{"compound": "wurtzite ZnO", "space_group": "P63mc", "system": "N on O's site next to a vacancy of Zn, net spin 2 μB at charge -1 and 1 μB at charge -2", "method": "DD-r²SCAN", "remark": "one charge is never the lowest (negative U)", "(2-/-) level relative to the valence band maximum [eV]": 1.91, "(2-/-) level's depth below the conduction band minimum [eV]": 1.44}
{"compound": "HfZrO4", "space_group": "Cmmm", "system": "Se dopant on an O site (Se_O), at the 4j Wyckoff position with 2 Hf and 1 Zr nearest neighbors at an average distance of 2.10 Å", "method": "HSE06", "remark": "the host's gap may be too narrow", "(0/4+) level relative to the valence band maximum [eV]": 2.16, "(0/4+) level's depth below the conduction band minimum [eV]": 3.20}
{"compound": "beta-Si3N4", "system": "complex formed by an interstitial O atom and an interstitial O atom (O_i–O_i), total magnetic moment 0 μB for q = 0 and 1 μB for q = -1, metastable configuration at q = 0", "method": "HISS", "remark": "this method missed its lab check", "(-/0) level relative to the valence band maximum [eV]": 2.07, "(-/0) level's depth below the conduction band minimum [eV]": 4.56}
{"compound": "MgZn3Se4", "space_group": "P-43m", "system": "Cr on Mg's site, an ordered alloy", "method": "r²SCAN with HSE06 band edges", "remark": "less sure for a partly filled d or f shell; the host's gap may be too narrow; this method missed its lab check", "(0/+) level relative to the valence band maximum [eV]": 0.96, "(0/+) level's depth below the conduction band minimum [eV]": 1.68, "(-/0) level relative to the valence band maximum [eV]": 2.23, "(-/0) level's depth below the conduction band minimum [eV]": 0.41}